Calculations on HfNbFe (Imma) with PET-OMat-S (machine-learned potential) yield a bulk modulus K of 171 GPa.